We ran r2SCAN+rVV10 on P63/mmc NiAs(10-11) on Cmc21 ZrGeTe4(010) and found that its d_min (film–substrate) is 2.45 Å.